First-principles data

According to r²SCAN+rVV10, Ho3PON4 (space group I4/mcm) has a volume per atom of 11.5 Å^3/atom.

According to r2SCAN, TiNbFe2CoSi (space group Cmc21) has a magnetic moment per atom of 0.00 μ_B/atom.

According to r2SCAN, Sr3NiCu2 (space group C2/m) has a magnetic moment per atom of 0.00 μ_B/atom.

At the r2SCAN level, MgBeC (space group P63/mmc) shows a density of 2.65 g cm⁻³, an energy relative to competing phases of 168 meV/atom and an E_coh of 4.34 eV/atom.

At the HSEsol level, RbK2TmV2O8 (space group P-3m1) (remark: 4f levels left out) shows a calculated bandgap of 5.09 eV.

According to r²SCAN+U+rVV10, RbFe(CO3)(SeO3) (space group R3) has a B_0 of 48 GPa.

At the PBEsol level, Hf2NbRh2B3(010) (space group Cmcm) shows an electron work function of 4.40 eV.

According to r²SCAN+rVV10, Cu in an interstitial position in Mg2HfSn2Se8 (space group P212121) has a volume change on inserting one Cu atom of 7.5 Å^3 and a change in total cell magnetisation on addition of one copper atom of 0.00 Bohr magnetons.

At the PBEsol level, Sc2Te3 (space group P21/m) shows a formation enthalpy of -1.21 eV/atom.

According to r²SCAN+rVV10, Sc5AsS4 (space group Immm) has a volume per atom of 18.1 Å^3/atom.

According to r2SCAN, Ga36AsN35 (space group P3m1) has a density of 6.11 g cm⁻³, an energy relative to competing phases of 41 meV/atom and an E_coh of 4.39 eV/atom.

According to BEEF-vdW, interstitial H in Pt3AgSn4 (space group P63/mmc) (remark: in a cell of 16 atoms) has an interstitial hydrogen binding energy of -0.87 eV and a volume change on inserting one H atom of 4.9 Å^3.

According to r²SCAN+rVV10, Al12C5S8 (space group I-4) has a formation enthalpy of -0.83 eV/atom.

At the r2SCAN level, Re5C2N2 (space group P63mc) (non-spin-polarized) shows a formation enthalpy of 0.01 eV/atom.

At the r2SCAN level, the (110) surface of TaMnCo2 (space group Fm-3m) shows a γ_surf of 2.81 J/m2.

According to rev-vdW-DF2, La3GeTe2 (space group P-3m1) has a formation enthalpy of -1.40 eV/atom.

According to r2SCAN, phenacite-type LiZnAsO4 has a volume per atom of 12.8 Å^3/atom.

According to r2SCAN, Co2Au3Al3(001) (space group P4/mmm) (slab: large) has an adsorption energy E_ads of H at the r2SCAN level of -0.01 eV, an E_ads of CO (r2SCAN) of -0.64 eV and a difference in adsorption energy (H minus CO) at the r2SCAN level of 0.63 eV.

At the r2SCAN level, Sc2AsP (space group P63/mmc) shows a formation enthalpy of -1.60 eV/atom.

At the r2SCAN level, La2CuRhO6 (space group P21/c) shows a modulus of rigidity (G) of 56 GPa and a Young's modulus of 150 GPa.

According to r²SCAN+rVV10, Bi3Cu4O4S4(001) (space group I4/mmm) has a γ_surf of 0.25 J/m2.

According to r2SCAN, TaMo5N9 (space group Cm) has a formation enthalpy of -0.67 eV/atom.

At the r2SCAN level, Zr4V4Ge3Si (space group Pmmn) shows a magnetic moment per atom of 0.00 μ_B/atom.

According to r2SCAN, RhPb2 (space group I4/mcm) has a density of 12.92 g cm⁻³, an energy relative to competing phases of 13 meV/atom, an E_coh of 3.80 eV/atom and a density of states at the Fermi level of 0.49 per eV per atom.